Simulation summary

With r²SCAN, we obtain for Zr3Hf2TiGe2P in Amm2, no. 38 a ΔE_f of -0.96 eV/atom.